First-principles data

* amorphous InGaZnO4 of low density (5.24 g/cm³), O atom (neighbours Zn at 1.91 Å (which has 4 O), In at 2.10 Å (5 O), Zn at 2.10 Å (4 O), In at 2.22 Å (5 O)), defect-free, quenched sample 4, 1 eV broadening, energy scale calibrated to ZnO's measured peak: LAK with a full core hole on r²SCAN geometries (remark: such values missed their lab check; a learned potential made the glass) onset of the O K-edge absorption (where the cross-section reaches 0.25 Mb) 531.82 eV, centroid of the O K-edge absorption (over 528 to 548 eV) 538.45 eV, peak energy of the O K-edge absorption (1st of 3 peaks) 533.5 eV, peak energy of the O K-edge absorption (2nd of 3 peaks) 536.4 eV, peak energy of the O K-edge absorption (3rd of 3 peaks) 544.1 eV